Crystal, Theory, Remark, Distance from the centre of the largest interstitial void to the nearest atomic nucleus [Å]
[1-210] symmetric tilt grain boundary with (10-16) boundary plane in hcp Ti, r2SCAN meta-GGA, r2SCAN puts another bulk phase lower, 2.06